Computed values

When InFe2Sc (Fm-3m) is calculated with PBEsol, the total magnetic moment per atom is 0.81 μ_B/atom.
We ran HSE12s on CuAu-I-type PdMn (ε_[110] = -2.25%, uniaxial) and found that its calculated electronic band gap is 0.00 eV.
We ran HSE06 on AgSn2 (I4/mcm) (remark: doubtful: differences from other cells or methods may come from unequal k-meshes, smearings or other settings) and found that its maximum zone-centre vibrational frequency of the computational cell is 146.0 cm⁻¹.
When antiperovskite InTi3N (+1% (001) biaxial strain) is calculated with r2SCAN, the E_strain is -1.342 meV atom⁻¹ and the avg. in-plane stress (+ = tension) is -0.113 GPa.
When In2Ga2N3As (P3m1) is calculated with PBEsol, the incompressibility is 115 GPa.
When NiCoAu10 (I4/mmm) is calculated with PET-OMat-S (machine-learned potential) (remark: not the ground state), the incompressibility is 136 GPa.
We ran r2SCAN on ordered Al1.5Ga0.5O3 (Pc) (under uniaxial strain of +2% in the [010] direction, other dimensions fixed) and found that its E_strain is 4.813 meV atom⁻¹ and its axial stress under uniaxial loading (tensile positive) is 8.716 GPa.
When Pt2Si (I4/mmm) is calculated with r2SCAN, the density of states within about 0.2 eV of the Fermi energy is 0.236 states/eV per atom and the mean carrier speed at the Fermi energy is 11.15 10⁵ m/s.